## Sc₂CdO₄ (space group No. 160)
MACE-MPA-0 (machine-learned potential) results
formation energy from the elements: -2.89 eV atom⁻¹

## ordered Mo₀.₇₅W₀.₂₅Se₀.₅Te₁.₅, sheet
DFT-LDA results
formation energy from the elements: -0.17 eV atom⁻¹